CaAl3(NO2)F12 (space group C2/m) by HSE06 => computed least direct gap 5.59 eV
chalcopyrite lithium thioindate (space group I-42d) by r²SCAN => shear modulus 18 GPa, Young's modulus 47 GPa
MgMoO₄ (magnesium molybdate) (space group P-1), temperature: 300 by Boltzmann equation in r2SCAN+U => mean lattice thermal conductivity at 300 K by the Boltzmann equation in r2SCAN+U 2.35 W/(m K), lattice thermal conductivity in its worst direction at 300 K by the Boltzmann equation in r2SCAN+U 2.14 W/(m K), ratio of the best direction's lattice thermal conductivity to the worst's at 300 K by the Boltzmann equation in r2SCAN+U 1.19, mean width of the phonons, as a share of their frequency, in r2SCAN+U at 300 K 2.9 %, share of the lattice thermal conductivity that is tunnelling between modes in r2SCAN+U at 300 K 22 %
TiNb₃Te₃I₅ (space group R3m) by r2SCAN+rVV10 => net moment 0.17 μB per atom